| compound | system | method | remark | ¹⁷O C_Q [MHz] |
|---|---|---|---|---|
| InGaZnO$_4$ (amorphous, low density, 5.53 g/cm³) | O atom (bonded to 1 In, 2 Ga and 1 Zn; 3.73 Å from the defect) at an O vacancy (charge 0; the missing O was bonded to 1 In and 2 Ga; nearest metals Ga at 1.6 Å, In at 1.7 Å, Ga at 2.5 Å, Zn at 3.0 Å and Ga at 3.5 Å) | HSE06 on r2SCAN geometries | such values missed their lab check; a learned potential made the glass | 2.12 |